DFT results

r²SCAN+rVV10 predicts that the (0001) surface of Hf2B3 (R-3m) has a work function of 4.90 eV.
DFT-r2SCAN predicts that the (010) surface of ReSr2N3 (C2/c) has a work function of 2.24 eV.
DFT-r2SCAN gives the (010) surface of Sn4Ag3Se8 (C2/m) a work function of 4.81 eV.
DFT-r2SCAN gives the (123) surface of Cu11Y3 (Immm) a work function of 3.75 eV.
r²SCAN+rVV10 gives the (001) surface of Cd3PdRb (Imma) a work function of 2.90 eV.
DFT-r2SCAN gives the (112) surface of Ni5Hf3 (Cmcm) (spin polarisation off) a work function of 3.88 eV.
DFT-r2SCAN gives the (110) surface of NdPr2Si2 (P4/mbm) a work function of 2.60 eV.
RPBE predicts that the (110) surface of NiGe2 (Cmce) (spin polarisation off) has a work function of 4.46 eV.
DFT-r2SCAN gives the (170) surface of In2IrLa (Cmcm) a work function of 3.43 eV.
DFT-r2SCAN gives the (311) surface of Pt6Mn2B (Fm-3m) a work function of 4.93 eV.
DFT-PBEsol gives the (201) surface of eta2-AlCu (C2/m) a work function of 4.34 eV.
DFT (LDA) gives the (211) surface of B2 ZnZr a work function of 4.03 eV.